Calculated properties

formula & space group & system & method & remark & result \\
\hline
Zn$_2$Cr$_5$(PO$_4$)$_6$ & P-1 & - & r²SCAN+U & - & volume per atom 10.9 Å³/atom \\
CuInAl$_4$S$_8$ & F-43m & - & DFT-r2SCAN & - & ΔH$_f$ -1.09 eV/atom \\
Ho$_6$HgS$_4$ & Cmcm & - & r²SCAN+rVV10 & 4f moments left out & net magnetic moment μ 0.00 μB/atom \\
Ba$_2$ZnO$_2$Cl$_2$ & C2/m & - & HSEsol & - & static relative permittivity 11.6 \\
BS & R3m & - & r²SCAN with the gap of HSE06, with independent particles & - & largest principal static electronic refractive index n(0) 2.53; WDD single-effective-oscillator energy E$_o$ 8.0 eV \\
Zr4NiCu & I422 & (001) surface, no spin & DFT-r2SCAN & - & surface energy 1.87 J/m2 \\
Sc$_2$CoCuSn$_2$(011) surface & Pmc2$_1$ & spin polarization neglected & DFT-PBEsol & - & surface energy 1.25 J/m2 \\
Zr$_6$ZnSn & Pm-3 & - & DFT-r2SCAN & - & ΔH$_f$ -0.25 eV/atom \\